[PBEsol] cubic TiAg₂Al (#225): lowest Γ-point phonon frequency excluding acoustic modes (imaginary reported as negative) = 114.1 1/cm
[r2SCAN] orthorhombic VCrPt₄ (#47), uniaxial strain ε = +3% along [010] (remark: doubtful): mean atomic volume = 14.7 A^3/atom
[AM05] tetragonal Mg₂AuGaSe₄ (#121), at 2 GPa: mean atomic volume = 25.0 A^3/atom
[GAM] rhombohedral InSbSe₂ (#166): mean atomic volume = 31.0 A^3/atom
[r2SCAN] monoclinic HgGaAlTe₂Se₂ (#5): static relative permittivity = 12.8
[HSE06] rhombohedral Sc₂PbHfO₆ (#146): bulk modulus B = 154 GPa
[LMBJ] trigonal Sr₃SSe₂ (#164), uniaxial strain ε = -0.5% along [1-100]: calculated band gap = 3.20 eV
[HSE12] rhombohedral cadmium sulphide (#160): calculated lowest direct bandgap = 2.458 eV [experiment: CdS (P63mc): band gap 2.4 eV (295 K)]
[r2SCAN] monoclinic Fr₂Ga₂Sb₂O (#12): m_h* (harmonic average over directions) = 1.237 mₑ
[HSE06] NaMnSe2 (I-4m2): mean atomic volume = 24.3 A^3/atom
[vdW-DF2] orthorhombic SrMg₂Se₃ (#71) (remark: without LO-TO splitting): highest optical phonon frequency at Γ = 230 1/cm
[PBEsol] trigonal Ca₂TeCl₂ (#164), in the unit cell of Sr₂TeCl₂ (remark: without LO-TO splitting): highest optical phonon frequency at Γ = 194 1/cm